{"compound": "Mg5Rh6Bi", "system": "(010) film, about 13 Å thick ({110} on the underlying cubic axes)", "method": "DFT (PBEsol)", "electronic density of states near the Fermi level (within about 0.2 eV) [states/eV per atom]": 0.462}
{"compound": "NpS", "space_group": "Fm-3m", "system": "(001) surface, 8.1 Å film", "method": "MVS", "electronic density of states near the Fermi level (within about 0.2 eV) [states/eV per atom]": 1.400, "spin polarization near the Fermi level [%]": 77.36, "maximum spin magnetic moment on a single atom [μB]": 3.858}
{"compound": "MnPd4Cu4", "system": "(110) film, about 11 Å thick (on the ordered crystal's own axes), with Ag for the outermost Cu", "method": "DFT (PBEsol)", "electronic density of states near the Fermi level (within about 0.2 eV) [states/eV per atom]": 0.447, "spin polarization near the Fermi level [%]": 0.12, "maximum spin magnetic moment on a single atom [μB]": 3.731}
{"compound": "Y5AgIn4", "space_group": "P4/mmm, no. 123", "method": "DFT (PBEsol)", "electronic density of states near the Fermi level (within about 0.2 eV) [states/eV per atom]": 0.710, "Voigt–Reuss–Hill shear modulus [GPa]": 28.86, "E_VRH [GPa]": 75.64, "elastic modulus C11 [GPa]": 88.79, "elastic modulus C12 [GPa]": 47.91, "elastic modulus C13 [GPa]": 60.99}
{"compound": "(10-10)-oriented Ti6CuTe2 surface", "space_group": "P-62m, no. 189", "system": "slab thickness = 18.3 Å", "method": "HSE06 hybrid DFT", "electronic density of states near the Fermi level (within about 0.2 eV) [states/eV per atom]": 0.607}
{"compound": "(11-20)-oriented MgSc4AgZn2 surface", "space_group": "R-3m, no. 166", "system": "slab thickness = 7.2 Å", "method": "DFT-LDA", "electronic density of states near the Fermi level (within about 0.2 eV) [states/eV per atom]": 1.289}
{"compound": "(010)-oriented HfTa2MoC4 surface", "space_group": "C2/m, no. 12", "system": "slab thickness = 6.3 Å", "method": "rMS-RPBEl", "electronic density of states near the Fermi level (within about 0.2 eV) [states/eV per atom]": 0.365}
{"compound": "(100)-oriented Rh4CoNi4 surface", "space_group": "I4/mmm, no. 139", "system": "slab thickness = 7.6 Å", "method": "r2SCAN meta-GGA", "electronic density of states near the Fermi level (within about 0.2 eV) [states/eV per atom]": 1.065, "spin polarization near the Fermi level [%]": -49.12, "maximum spin magnetic moment on a single atom [μB]": 2.084}
{"compound": "Mg2Ga", "space_group": "P-62m, no. 189", "method": "r2SCAN+SOC", "electronic density of states near the Fermi level (within about 0.2 eV) [states/eV per atom]": 0.292}
{"compound": "TiNiSi2", "system": "slab cut parallel to the (100) plane, approximately 11 Å thick, indexed in the ordered unit cell, with Hf on the outermost Ti sites", "method": "HSE06 hybrid DFT", "electronic density of states near the Fermi level (within about 0.2 eV) [states/eV per atom]": 0.448}
{"compound": "tetragonal CsO2", "space_group": "I4/mmm", "system": "(001) surface, 10.7 Å film", "method": "r2SCAN meta-GGA", "electronic density of states near the Fermi level (within about 0.2 eV) [states/eV per atom]": 2.457}
{"compound": "AgSbSe3", "space_group": "C2/m, no. 12", "method": "DFT (PBEsol)", "electronic density of states near the Fermi level (within about 0.2 eV) [states/eV per atom]": 0.519, "Voigt–Reuss–Hill shear modulus [GPa]": 9.96, "E_VRH [GPa]": 27.34, "ν_VRH": 0.373, "isotropic aggregate VP [km/s]": 2.892, "transverse sound velocity vt of the polycrystalline aggregate [km/s]": 1.303}
{"compound": "LaIrAs2", "system": "slab cut parallel to the (11-20) plane, approximately 10 Å thick, indexed in the ordered unit cell, with Y on the outermost La sites", "method": "HISS", "electronic density of states near the Fermi level (within about 0.2 eV) [states/eV per atom]": 0.260}
{"compound": "(10-10)-oriented Ta4Nb5 surface", "space_group": "P-3m1, no. 164", "system": "slab thickness = 16.1 Å", "method": "DFT (PBEsol)", "electronic density of states near the Fermi level (within about 0.2 eV) [states/eV per atom]": 1.369}
{"compound": "(11-20)-oriented Fe3Co2Ni surface", "space_group": "P3m1, no. 156", "system": "slab thickness = 6.1 Å", "method": "HSE06 hybrid DFT", "remark": "not the ground state; doubtful: the cells may be in different spin or electronic states, so their differences needn't come from the stated change", "electronic density of states near the Fermi level (within about 0.2 eV) [states/eV per atom]": 0.234, "spin polarization near the Fermi level [%]": -9.58}
{"compound": "Ca2Rh", "space_group": "Fm-3m", "system": "(111) surface, 15.7 Å film", "method": "optB86b-vdW", "electronic density of states near the Fermi level (within about 0.2 eV) [states/eV per atom]": 0.831}
{"compound": "CoGa2", "space_group": "Cmcm", "system": "(001) surface, 12.1 Å film", "method": "vdW-DF", "electronic density of states near the Fermi level (within about 0.2 eV) [states/eV per atom]": 0.557}
{"compound": "(110)-oriented Co4Pt5Ni surface", "space_group": "P4/mmm, no. 123", "system": "slab thickness = 7.5 Å", "method": "GAM", "electronic density of states near the Fermi level (within about 0.2 eV) [states/eV per atom]": 1.479, "spin polarization near the Fermi level [%]": -77.69, "maximum spin magnetic moment on a single atom [μB]": 2.172}
{"compound": "(110)-oriented Hf3Pd5 surface", "space_group": "P4/mmm, no. 123", "system": "slab thickness = 9.6 Å", "method": "r2SCAN meta-GGA", "electronic density of states near the Fermi level (within about 0.2 eV) [states/eV per atom]": 0.589}
{"compound": "(100)-oriented CaLa2Ni2 surface", "space_group": "Cmmm, no. 65", "system": "slab thickness = 8.3 Å", "method": "DFT-LDA", "electronic density of states near the Fermi level (within about 0.2 eV) [states/eV per atom]": 0.999}
{"compound": "PdNi3", "space_group": "R-3m", "system": "(11-20) surface, 6.4 Å film", "method": "vdW-DF2", "electronic density of states near the Fermi level (within about 0.2 eV) [states/eV per atom]": 1.654, "spin polarization near the Fermi level [%]": -71.82, "maximum spin magnetic moment on a single atom [μB]": 0.754}
{"compound": "(100)-oriented SrPtAuSn2 surface", "space_group": "P4/nmm, no. 129", "system": "slab thickness = 7.0 Å", "method": "BLYP", "remark": "doubtful", "electronic density of states near the Fermi level (within about 0.2 eV) [states/eV per atom]": 0.555}
{"compound": "Zr2AuAg", "space_group": "P4/mmm", "method": "WC", "electronic density of states near the Fermi level (within about 0.2 eV) [states/eV per atom]": 1.120, "average Fermi velocity [10⁵ m/s]": 4.372}
{"compound": "ordered Ge0.4Si0.6C", "space_group": "Imm2, no. 44", "system": "atomically thin sheet, 2-layer", "method": "DFT (PBEsol)", "electronic density of states near the Fermi level (within about 0.2 eV) [states/eV per atom]": 0.149}